Formula & Symmetry & observed & Functional & Computed electronic band gap [eV] \\
\hline
AgInTe2 & I-42d & band gap 0.96 eV (chalcopyrite) & revPBE+D3 & 0.27 \\